Calculated properties

Formula  Symmetry  System  Method  Remark  Result
aluminum  Fm-3m  substitutional Y atom (Y_Al)  DFT (r2SCAN)  not checked against measurements  dissolution energy of Y, referenced to bulk Y -0.23 eV
PtAl2  Fm-3m  K on Al's site, rich limits set by the pure elements or spontaneous vacancies, ignoring other compounds  DFT (r2SCAN)  not checked against measurements  defect formation energy of dissolved K, Pt-rich chemical potentials, bulk K reference 2.39 eV; defect formation energy of dissolved K, Al-rich chemical potentials, bulk K reference 3.84 eV
ruthenium monosilicide  Pm-3m  Al in an interstitial position (Al_i)  DFT (r2SCAN)  not checked against measurements; it pushes an atom of Si off its site  dissolution energy of Al, referenced to bulk Al 5.76 eV
single Fe impurity atom in fluorosilicate glass (FSG) (SiOF) with 7% F  -  charge +2, Fermi level at mid-gap, mean over cells' lowest sites  PBEsol on r2SCAN geometries  not checked against measurements; the glass is a bond-switching model  heat of solution relative to bulk Fe 4.67 eV; incorporation energy relative to an isolated Fe atom -0.98 eV
Ru2Al3  I4/mmm  Li substituting for Al (Li_Al), the lowest of the inequivalent sites, rich limits set by the pure elements or spontaneous vacancies, ignoring other compounds  RPBE on r2SCAN geometries  not checked against measurements  defect formation energy of dissolved Li, Ru-rich chemical potentials, bulk Li reference 0.30 eV; defect formation energy of dissolved Li, Al-rich chemical potentials, bulk Li reference 1.42 eV
hafnium carbide  Fm-3m  Os substituting for C (Os_C)  RPBE on r2SCAN geometries  not checked against measurements  Os impurity formation energy, referenced to bulk Os and diamond 7.56 eV
Ta2N  P-31m  V on Ta's site, rich limits set by the pure elements or spontaneous vacancies, ignoring other compounds  PBEsol on r2SCAN geometries  not checked against measurements  defect formation energy of dissolved V, Ta-rich chemical potentials, bulk V reference 0.22 eV; defect formation energy of dissolved V, N-rich chemical potentials, bulk V reference -1.37 eV
Nb4N3  I4/mmm  Ti substituting for Nb (Ti_Nb), the lowest of the inequivalent sites  DFT (r2SCAN)  not checked against measurements  defect formation energy of dissolved Ti, chemical potentials fixed by bulk Ti and bulk Nb -1.22 eV
titanium monosilicide  Pnma  I bound to the Si vacancy, I next to 7 Ti and 3 Si, including the vacancy's formation, I taken from HI with release of H2, removed Si referred to the pure element  DFT (r2SCAN)  not checked against measurements  dissolution energy neglecting zero-point vibrations 4.51 eV; ZPE-corrected solution energy 4.54 eV
purple plague  Fm-3m  Pt substituting for Au (Pt_Au)  PBEsol on r2SCAN geometries  not checked against measurements  defect formation energy of dissolved Pt, chemical potentials fixed by bulk Pt and bulk Au -1.40 eV
cobalt aluminide  Pm-3m  He bound to the Al vacancy, He next to 8 Co and 6 Al, including the vacancy's formation, He taken from He gas, removed Al referred to the pure element  PBEsol on rescaled r2SCAN geometries  not checked against measurements; run without spin, though r2SCAN would give the crystal moments  dissolution energy neglecting zero-point vibrations 5.14 eV; solution energy including r2SCAN zero-point energy 5.24 eV
molybdenum phosphide  P-6m2  Ge in an interstitial position (Ge_i)  RPBE on r2SCAN geometries  not checked against measurements; it pushes an atom of P off its site  dissolution energy of Ge, referenced to bulk Ge 5.61 eV
Ta5N6  P63/mcm  interstitial Sn  RPBE on r2SCAN geometries  not checked against measurements; it pushes an atom of Ta off its site  dissolution energy of Sn, referenced to bulk Sn 6.13 eV
ZrN  Fm-3m  Cd on Zr's site, rich limits set by the pure elements or spontaneous vacancies, ignoring other compounds  optB86b-vdW on r2SCAN geometries  not checked against measurements  defect formation energy of dissolved Cd, Zr-rich chemical potentials, bulk Cd reference 4.49 eV; defect formation energy of dissolved Cd, N-rich chemical potentials, bulk Cd reference 1.68 eV
added Mo atom in a-TiSi2O6  -  charge +3, Fermi level at mid-gap, mean over cells' lowest sites  DFT (r2SCAN)  not checked against measurements; a learned potential made the glass  heat of solution relative to bulk Mo 1.00 eV; incorporation energy relative to an isolated Mo atom -4.61 eV
tantalum nitride  P-62m  Cd substituting for N (Cd_N)  optB86b-vdW on r2SCAN geometries  not checked against measurements; may not be converged with the cell's size  solution energy of Cd relative to bulk Cd and N2 11.43 eV